[PBE0-D3(BJ)//ωB97X-D3(BJ)] gas-phase dissociative electron attachment e⁻ + GaMe2(dmp) → GaMe(dmp) + CH3⁻, dmp: 3-dimethylaminopropyl (remark: not checked against measurements): thermochemical threshold energy at 0 K = 3.28 eV
[RPBE//rev-vdW-DF2] cyclo[C(CHC)CHCHCHCH](ads) → CHCHCHC(CH)CHC(ads) on Rh(111): activation barrier from the adsorbed reactant = 1.26 eV